DFT results

We ran SOGGA on AgAlGeS4 (space group I-4) and found that its mean atomic volume is 21.5 Å3/atom.

We ran SG4 on LaTiC (space group Pmmn) (on the lattice of LaScC) and found that its density of states N(E) averaged over approximately EF ± 0.2 eV is 1.060 states/eV per atom.

When ordered AlP0.8As0.2 (space group I-4) is calculated with r2SCAN, the min. optical phonon freq. at Γ (imag. as negative) is 148.6 cm-1, the directionally averaged lattice thermal conductivity κL at 300 K is 49.04 W m⁻¹ K⁻¹, the lattice thermal conductivity perpendicular to the c axis at 300 K is 49.31 W m⁻¹ K⁻¹, the lattice thermal conductivity κL along c at 300 K is 48.49 W m⁻¹ K⁻¹ and the lattice thermal conductivity (κxx + κyy + κzz)/3 at 300 K with one isotope per element is 49.04 W m⁻¹ K⁻¹.

When Hf4PbGeAs6 (space group I-42m) is calculated with PBEsol, the lattice parameter a is 5.337 angstrom, the c lattice constant is 16.22 angstrom, the density is 10.37 g/cm³ and the average nearest-neighbour interatomic distance is 2.738 angstrom.